## RbKMn2Cl6 (space group Cmmm)
WC results
remark: doubtful: it includes the strain energy of another functional's geometry
energy of mixing from KMnCl3 and RbMnCl3 in the P4/mbm structure: 2.016 meV/atom